(001)-oriented Co₂Ni₈Zn surface [C2/m, monoclinic], 10.6 Å film by r2SCAN => specific surface energy 2.7 J m⁻²